When a Ga atom (bonded to 4 O; 3.36 Å from the defect) at interstitial H (charge -1; as H on metal; nearest metals Ga at 1.7 Å, In at 1.9 Å, In at 2.4 Å, Ga at 2.9 Å and Ga at 3.4 Å) in amorphous In-Ga oxide (In:Ga = 1:2) is calculated with r2SCAN (remark: not checked against measurements; a learned potential made the glass; usually not the lowest form at this charge; without the cell's charged background, about 0.2 eV higher per unit of positive charge; with the core hole its sign may differ), the Ga 1s BE shift (initial state only) vs. mean Ga BE of the defect-free film is -0.02 eV and the initial-state Ga 1s core-level binding energy shift relative to the same atom in the defect-free structure is -0.32 eV.

We ran rev-vdW-DF2//r2SCAN+rVV10 on Si(OEt)4 adsorbed on fluorinated rutile TiO2(110), with 5.2 terminal F and 5.2 bridging F per nm² (adsorbed without dissociation, 0.87/nm²) (remark: not checked against measurements; depends on the slab's thickness; the surface is metastable, as it has a lower form; a bond of the surface opens) and found that its ΔE<sub>ads</sub> (negative means binding) is -1.54 eV.

We ran rev-vdW-DF2 on Zr(MeCp)2(CH3) adsorbed on Si-terminated ZrSi2(021) (axes c < a < b) and found that its nearest surface Si distance from adsorbate Zr is 2.93 Å, its nearest surface Si distance from adsorbate C is 1.96 Å, its nearest surface Zr distance from adsorbate C is 2.81 Å, its longest zirconium-carbon bond length in the adsorbate is 2.79 Å, its Zr–H bond length in the adsorbate is 2.17 Å and its d<sub>max</sub>(C-C) within the adsorbate is 1.50 Å.

When the band of the Ga-C stretch of CH3 bonded to Ga (one mode per cell) at the reacting site after the step GaMe3 → GaMe2* + Me* on clean Mo(110) surface (lateral cell size 1.1 nm²) is calculated with rev-vdW-DF2 (remark: the product may have lower forms), the average bond length for the stretching mode is 1.984 Å.

When K on Ti's site in RuTi in Pm-3m is calculated with optB86b-vdW on r2SCAN geometries (remark: not checked against measurements; may not be converged with the cell's size), the defect formation energy of dissolved K, chemical potentials fixed by bulk K and bulk Ti is 6.29 eV.

We ran r2SCAN on polar orthorhombic (Pca21) ZrO2 with Al on 6.25% of the cation sites and compensating vacancies on 1.56% of the O sites, with the dopants filling adjacent cation planes in turn, normal to the polar phase's c axis (stress-free, Zr30Al2O63 cell, uniform polarization reversal with the polar and spacer layers swapping roles) (remark: the same calculation in r2SCAN+rVV10 missed its lab check; real films switch at far lower fields) and found that its intrinsic coercive field from the maximum slope of the switching path, forward is 7.3 MV/cm and its backward intrinsic coercive field (maximum-slope estimate from the switching path) is 3.0 MV/cm.

We ran PBEsol on the band of the Al-O stretch of OH bonded to Al (mixed with the motion of the slab's own bonds; one mode per cell) at the reacting site after the step O-H* + Hf(NMe2)4 → O-Hf(NMe2)3* + HNMe2 on AlN(10-10) slab with a single H adsorbed on every top-layer N and a single OH on every top-layer Al (lateral cell size 0.9 nm²) (remark: the product may have lower forms) and found that its band position (harmonic approximation) is 756 cm^-1.

When amorphous Hf<sub>41</sub>Si<sub>11</sub>N<sub>48</sub> with one Hf atom replaced by Ga (unweighted average over sites) is calculated with RPBE on r2SCAN geometries (remark: not checked against measurements; a learned potential made the glass; some hops end in hardly any well; sites were chosen for an easy hop of the host's atom), the jump barrier into an adjacent hafnium vacancy is 0.50 eV.

When the reaction O-H* + InMe3 → O-InMe2* + CH4 (first ligand exchange) on dried amorphous SiO2, with strained, exposed Si and 1.4 free OH per nm² (periodic cell with a 1.45 nm² cross section) is calculated with r2SCAN+rVV10 (remark: one patch of a glass that a learned potential made), the saddle-point distance R(H···C) of the bond formed in the reaction is 1.49 Å, the saddle-point distance R(In···O) of the bond formed in the reaction is 2.36 Å, the TS bond length of the scissile O-H bond is 1.16 Å, the TS bond length of the scissile In-C bond is 2.39 Å and the TS imaginary frequency (lower bound) is 994 cm^-1.

When the reaction Ru(CH2CHCHCH2)(PhEt)* → Ru(CH2CHCHCH)(PhEt)* + H* on Ru(0001) precovered with 0.6 PhEt per nm² (1.59 nm² cell, PhEt: ethylbenzene) is calculated with rev-vdW-DF2 (remark: this method missed its lab check on clean surfaces' barriers), the E<sub>TS</sub> − E(gas-phase reactant) is -2.88 eV and the transition-state destabilization relative to the clean surface, both energies referenced to the gas (positive = less stable) is 0.19 eV.

We ran harmonic transition-state theory on RPBE//rev-vdW-DF2 on the reaction Al(CH3CH(CH2)CH3)I2* → AlI2* + CH3CH(CH2)CH3* on Al/Cu-terminated η2-CuAl(001) (axes b < c < a) and found that its log10 of the rate constant of the forward reaction in s⁻¹ at 200 °C is 5.9, its log10 of the rate constant of the forward reaction in s⁻¹ at 300 °C is 7.0, its log10 of the rate constant of the forward reaction in s⁻¹ at 400 °C is 7.8, its log10 k<sub>b</sub> (s⁻¹ per site, unit coverages) at 300 °C is 8.5 and its reactive sticking coefficient at 300 °C (log10) is -1.6.

When an unsupported 6-cation-layer (010) slab cleaved from ferroelectric o-Hf<sub>0.5</sub>Zr<sub>0.5</sub>O<sub>2</sub> (Pca21) (polar axis c, Hf and Zr in alternate planes, 2×1 cell, bare, doped with 1 Sr for Hf and 1 O vacancy per 53 Å² cell, dopants in the outermost cation layer) is calculated with PBEsol on r2SCAN+rVV10 geometries (remark: not checked against measurements), the solution energy relative to rock-salt SrO and monoclinic HfO<sub>2</sub> is -1.116 eV per Sr and the change in vacuum-level offset upon doping (face nearer the dopants minus far face) is -1.41 eV.

We ran LDA on perovskite-type BaTiO<sub>3</sub> incorporating 1 Al on the Ti sublattice and 1 H in the interstices per 8 formula units (stress-free P1 cell, most stable ordering found, pseudocubic frame with a ≤ b ≤ c, single-domain state at 0 K, strain held fixed) (remark: the same calculation in r2SCAN+rVV10 missed its lab check; the cell is polar, so this may be a frozen ferroelectric's response) and found that its ε<sub>r</sub> along a between E = −1 and +1 MV/cm is 121, its ΔP<sub>a</sub> at E = 1 MV/cm (stiffer polarity) is 9.74 μC/cm2, its energy storage density at 1 MV/cm along the a axis, in the stiffer sense is 4.45 J/cm³, its electric-field-induced polarisation at 1 MV/cm along the softer of the ±a directions is 11.44 μC/cm2 and its energy stored per unit volume at 1 MV/cm along a, in the more easily polarised sense is 4.43 J/cm³.

We ran CCSD(T)//ωB97X-D3(BJ) on gaseous SnCl3(SMe) (name: trichloro(methanethiolato)tin) (remark: not checked against measurements) and found that its IE_v is 9.92 eV, its IP_ad is 9.43 eV, its vertical electron affinity is 0.85 eV, its EA_ad is 2.04 eV and its anion VDE is 3.37 eV.

We ran LAK on r2SCAN geometries on a Ga atom (bonded to 4 O; 3.91 Å from the defect) at an O vacancy with one H 3.4 Å away (charge -1; as H on metal; the missing O was bonded to 3 In and 1 Ga; the metals nearest to the vacant site are Ga at 1.5 Å, Zn at 1.9 Å, Ga at 2.2 Å, Zn at 3.2 Å and Ga at 3.3 Å) in glassy InGaZnO<sub>4</sub> (remark: such values missed their lab check; a learned potential made the glass; metals trap two of the electrons, and in HSE06 such forms are almost never as stable as charge +1) and found that its ⁷¹Ga quadrupole coupling C_Q (eQV_zz/h) is 21.4 MHz.

We ran HSE06-D3(BJ)//r2SCAN+rVV10 on the etch step (*N)SiF3 + HF(g) → *NH + SiF4(g) (HF breaking the last Si-N back bond, with a neighbouring group of the surface as the proton's relay; once the site has reacted with 2 HF; the site also has a dative bond to *NH2) on amorphous Si3N4 with 4.3 NH2 and 4.3 NH per nm² (at the Si that starts bonded to F at 1.61, F at 1.61, F at 1.63, N at 1.73 and N at 2.15 Å, whose 1.73 Å bond breaks, 1.16 nm² cell) (remark: not checked against measurements; its edge-sharing tetrahedra may be unusually reactive; one patch of a glass that a learned potential made; one site of one small amorphous model; the surface is metastable, as it has a lower form) and found that its relative energy of the separated products (separated reactants = 0) is -0.34 eV, its ΔE<sub>rxn</sub> from isolated reactants to adsorbed products (before desorption) is -1.04 eV and its energy required to desorb the volatile reaction product is 0.69 eV.